ZrPtS3Te [P3m1, no. 156] by r²SCAN+rVV10 → D(E) averaged from about 0.2 eV below to about 0.2 eV above EF 0.169 states/eV per atom
BaIn2Ga2 [I4/mmm], +2.4% biaxial strain in the (110) plane by r²SCAN+D3(BJ) → D(E) averaged from about 0.2 eV below to about 0.2 eV above EF 0.247 states/eV per atom
Li2AlGaS3Se [P1] by PET-OMat-S+D3(BJ) (machine-learned potential) → formation energy from the elements -1.2 eV/atom
BiAlF6 [R-3], at 16 GPa by DD-r²SCANH+SOC → calculated E_gap 8.0 eV
NiAu4Ag [P4/mmm, no. 123] by LDA → D(E) averaged from about 0.2 eV below to about 0.2 eV above EF 0.439 states/eV per atom
Be2Ge2P3Sb [C2, no. 5] by mBEEF → hole effective mass (harmonic mean over directions) 0.234 m₀
Mn2CoZn [P4mm, no. 99], at a pressure of 10 GPa by PBEsol (remark: doubtful) → calculated E_gap 0.0 eV
Cu10InSn [C2/m, no. 12], under biaxial strain of -2.4% in the (010) plane by PET-MAD-S 1.6 (machine-learned potential) (remark: without LO-TO splitting) → highest phonon wavenumber at q = 0 (without LO–TO splitting) 245 cm^-1
CuAlGaS3Br [Cm, no. 8], +1.5% [001]/[010] shear strain by AM05 → calculated E_gap 1.2 eV
Sr2AgP [R-3m, no. 166] by LAK (remark: doubtful) → hole effective mass (harmonic mean over directions) 2.548 m₀
Ca2TlIO6 [R3, no. 146] by GAM (remark: without LO-TO splitting) → highest phonon wavenumber at q = 0 (without LO–TO splitting) 662 cm^-1
KCd2InTe4 [I-42m, no. 121] by MACE-MPA-0 (machine-learned potential) → K0 22 GPa